Computed values

Task: estimate the SCAN+rVV10 result for CoNiCu (P4/nmm) (remark: doubtful: it includes the strain energy of another functional's geometry).
Answer: heat of formation 0.01 eV atom⁻¹

Task: estimate the GGA-PBEsol result for the $\mathrm{Bi_{Mo}}$ defect (site 2 of 2) in trigonal HfNb$_3$Mo$_2$N$_6$ (P3m1) (1/8 substitution).
Answer: D(E) averaged from about 0.4 eV below to about 0.4 eV above E$_F$ 0.365 states/eV per atom

Task: estimate the HSE result for the (100) face of monoclinic V$_6$Mo (C2/m) (17.8 Å slab).
Answer: E$_{vac}$ − E$_F$ 4.03 eV

Q: What does GGA-PBEsol give for monoclinic AlHO5Te (C2/c, No. 15)?
A: The K$_0$ is 65 GPa.